Simulation summary

According to DD-RSH-CAM, interstitial Al in zinc-blende GaAs in F-43m (remark: the guest may have taken a host atom's site) has a shortest Al–As bond length, q = +1 of 2.40 angstrom.